Computed values

According to rev-vdW-DF2, HCOO* on Rh(211) at an acac precoverage of 1.7 nm⁻² (1.78 nm² cell, acac: acetylacetonate) has a net Bader charge of the adsorbate of -0.55 e, an adsorption-induced work function shift Δφ of -0.04 eV and a highest unscaled harmonic adsorbate frequency ω_max of 2931 cm⁻¹.